Calculated properties

According to r2SCAN meta-GGA, monoclinic InGa₃V₄O₁₆ in C2, monoclinic has a volume of 10.0 Å³/atom.

According to DFT (PBEsol), Fe substituting for Sn in Ca6SnO8 in Fm-3m (1 in 4) has a net spin moment of the cell of 1.999 μB and a largest spin moment on one atom of 1.793 μB.

According to r2SCAN meta-GGA, the (11-20) surface of TiPd2In in P63/mmc (8.7 Å film) has a density of states within about 0.2 eV of the Fermi level of 0.702 states/eV per atom.

According to DFT-LDA, tetragonal Ag₂TeI₄ in I4/m, tetragonal has a mean electron mass of 0.56 m_e.

According to r2SCAN meta-GGA, Li2CdGeS4 in Pmn21 has a calculated smallest direct gap of 2.833 eV. As measured, Li2CdGeS4 (Pmn21) has an optical gap of 3.15 eV (powder, direct, diffuse reflectance).

At the HSE06 hybrid DFT level, a neutral Pd vacancy (next to 1 Al, 6 Pd and 7 Sc) in Sc2Pd3Al in P-3m1 (48-atom cell, from the pure elements) (remark: doubtful: it includes the strain energy of another functional's geometry) shows a defect formation energy of 2.25 eV.

At the r2SCAN meta-GGA level, the (101) surface of NaAlH4 in I41/a (13.5 Å film) shows an electron affinity of 0.71 eV.

At the HSE06 hybrid DFT level, the (100) surface plane of tetragonal Fr₂MgF₄ in I4/mmm, tetragonal (t_film = 10.5 Å) shows an electron affinity of 1.30 eV.

According to MS1, the (110) surface of YScZnIn in F-43m (10.0 Å film) has a density of states within about 0.2 eV of the Fermi level of 0.891 states/eV per atom.

According to r2SCAN meta-GGA, a neutral vacant C site (site 1 of 2) in monoclinic GeSi₁₁C₂ in Cm, monoclinic (periodic cell with 28 atoms) (remark: doubtful: a label or description may not fit the structure that was computed) has a density of states within about 0.4 eV of the Fermi level of 0.132 states/eV per atom.

At the DFT (PBEsol) level, the (0001) surface plane of hexagonal Ba₃RuN₃ in P6₃/m, hexagonal (t_film = 5.5 Å) shows a work function of 2.28 eV.

At the DFT (PBEsol) level, tetragonal LaYAu₄ in P4/mmm, tetragonal (remark: without LO-TO splitting) shows a top optical phonon of 176 cm-1.